We ran r²SCAN+rVV10, from the optical spectrum on rhombohedral La4Te3S (No. 166) and found that its plasma energy of the free electrons is 2.85 eV.
When Sc3TlB (Pm-3m) is calculated with r2SCAN, the density is 5.69 g/cm³, the energy above competing phases is 70 meV/atom, the cohesive energy is 4.51 eV/atom and the states at Fermi level is 0.78 per eV per atom.
When monoclinic AsTe2 (No. 12) is calculated with rev-vdW-DF2, the formation energy is 0.04 eV per atom.
We ran r²SCAN+rVV10 on monoclinic Ag2CdSnSe3S (No. 7) and found that its volume is 26.6 Å³ per atom.
When Sc2BiSe (P63/mmc) is calculated with r²SCAN+rVV10, the volume is 23.3 Å³ per atom.
When 1T-RhTe2 (No. 164) is calculated with rev-vdW-DF2, the density is 8.20 g/cm³, the energy above competing phases is 27 meV/atom and the states at Fermi level is 0.56 per eV per atom. Experiment gives it a density of 8.26 g/cm³ (X-ray density).
When tetragonal CuIn2PSe2 (No. 119) is calculated with Boltzmann equation in r²SCAN+rVV10, the share of the lattice thermal conductivity that is tunnelling between modes in r2SCAN with dispersion forces at 300 K is 0.95 %, the ratio of the best direction's lattice thermal conductivity to the worst's at 300 K by the Boltzmann equation in r2SCAN is 1.35, the lattice thermal conductivity in its worst direction at 300 K by the Boltzmann equation in r2SCAN is 7.69 W/(m K), the mean width of the phonons, as a share of their frequency, in r2SCAN with dispersion forces at 300 K is 2.8 % and the mean lattice thermal conductivity at 300 K by the Boltzmann equation in r2SCAN is 9.46 W/(m K).
We ran r2SCAN on the hexagonal Sc3Mg2Pd3 (11-22) surface (No. 193) and found that its work function is 3.62 eV.